Computed values

## rhombohedral Ta₂GaGe (R3m)
HSE06 results
wavenumber of the lowest-lying optical phonon at the Brillouin zone centre (negative if imaginary): 42.70 1/cm

## orthorhombic In₂PAs (Pmc2₁)
r2SCAN results
wavenumber of the lowest-lying optical phonon at the Brillouin zone centre (negative if imaginary): 44.80 1/cm

## trigonal InAl₃N₄ (P3m1), uniaxial strain ∥ [0001]: +2%
PBEsol results
wavenumber of the lowest-lying optical phonon at the Brillouin zone centre (negative if imaginary): 94.12 1/cm
orientation-averaged phonon thermal conductivity at 300 K: 88.00 W/m-K
lattice thermal conductivity perpendicular to the c axis at 300 K: 111.7 W/m-K
κL,c(300 K): 40.50 W/m-K
isotopically pure lattice thermal conductivity κ_pure at 300 K, averaged over x, y and z: 88.46 W/m-K

## monoclinic HfMo₂O₈ (C2/c), +2% (001) biaxial strain, out-of-plane dimension fixed
HSE06 results
wavenumber of the lowest-lying optical phonon at the Brillouin zone centre (negative if imaginary): 69.06 1/cm

## B27 TiSi, sheared by +3.38% between the [100] and [010] axes
CHGNet 0.3.0 (machine-learned potential) results
wavenumber of the lowest-lying optical phonon at the Brillouin zone centre (negative if imaginary): 117.8 1/cm

## orthorhombic HfSn₃Zr₄C₂ (Fmmm)
r2SCAN results
wavenumber of the lowest-lying optical phonon at the Brillouin zone centre (negative if imaginary): -183.4 1/cm

## rhombohedral NaH₃N₃C₃O₃Cl (R3m), ε_biax = -0.75% in the (0001) plane
r2SCAN results
wavenumber of the lowest-lying optical phonon at the Brillouin zone centre (negative if imaginary): 48.47 1/cm
⟨ε∞⟩: 2.296
long-wavelength refractive index n∞ averaged over polarisation directions: 1.515
extraordinary minus ordinary refractive index: -0.231

## SmTlSe2 (R-3m)
PBEsol results
wavenumber of the lowest-lying optical phonon at the Brillouin zone centre (negative if imaginary): 45.82 1/cm